DFT results

aqueous [FeCl(OH)(H2O)4], octahedral, quintet; ωB97M-V/SMD//B3LYP-D4 with no outer waters; WBI of the Fe-Cl bond: 0.26; Wiberg index for the iron–hydroxide bond: 0.35; lowest Fe–O(H2O) WBI: 0.11; largest Fe–O(water) Wiberg bond index: 0.12